{"compound": "tetragonal AIS", "system": "Pt_{Ag} defect, 1/8 substitution", "method": "r2SCAN meta-GGA", "substitution energy [eV]": 1.58}